When the reaction O-H* + Hf(NMe2)4 → O-Hf(NMe2)3* + HNMe2 (Hf(NMe2)4 = tetrakis(dimethylamido)hafnium) at a full inhibitor layer of imidazole (bound by imidazole + OH* → C3H3N2* + H2O; 3.3 per nm²) on a-HfO2 with an OH site density of 6.7 sites/nm² (surface cell area 1.19 nm²) is calculated with r2SCAN+rVV10 (remark: not checked against measurements; one patch of a glass that a learned potential made), the energy of the transition state with respect to the separated reactants is -1.22 eV, the inhibitor-induced shift in transition-state energy (inhibited minus uninhibited surface, each at its best site) is 0.84 eV, the reaction energy with the products still adsorbed, referenced to the separated reactants is -1.87 eV and the reaction energy from the separated reactants to the separated products is -2.21 eV.

We ran optB88-vdW//r2SCAN+rVV10 on the reaction Ru(tmm)(CO)3 → Ru(tmm)(CO)2* + CO* (Ru(tmm)(CO)3 = tricarbonyl(trimethylenemethane)ruthenium) at a full inhibitor layer of butanoic acid (bound by nPrCOOH → C4H7O2* + ½ H2; 5.6 per nm²) on clean (100) surface of TiN (surface cell area 1.78 nm²) (remark: not checked against measurements; from a constrained structure, not a true saddle) and found that its energy of the transition state with respect to the separated reactants is 4.25 eV and its inhibitor-induced shift in transition-state energy (inhibited minus uninhibited surface, each at its best site) is 4.83 eV.

When the reaction [C6H5N]H* + SiH3(NSi2H6) → [C6H5N]SiH3* + disilazane at a full inhibitor layer of aniline (bound by aniline → C6H6N* + ½ H2; 2.7 per nm²) on bare (110) face of tungsten (surface cell area 1.48 nm²) is calculated with r2SCAN+rVV10 (remark: not checked against measurements; from a constrained structure, not a true saddle), the energy of the transition state with respect to the separated reactants is -0.37 eV and the activation barrier from the adsorbed state is 0.28 eV.

When the reaction HfCp2Me2 → C12H15Hf* + H* (by C-H scission; HfCp2Me2 = bis(cyclopentadienyl)dimethylhafnium) at a full inhibitor layer of butanethiol (bound by BuSH → C4H9S* + ½ H2; 5.7 per nm²) on bare (0001) face of ruthenium (surface cell area 1.57 nm²) is calculated with r2SCAN+rVV10 (remark: not checked against measurements; from a constrained structure, not a true saddle; the inhibitors move aside, over an unknown barrier), the energy of the transition state with respect to the separated reactants is 4.93 eV, the activation barrier from the adsorbed state is 5.48 eV and the inhibitor-induced shift in transition-state energy (inhibited minus uninhibited surface, each at its best site) is 6.32 eV.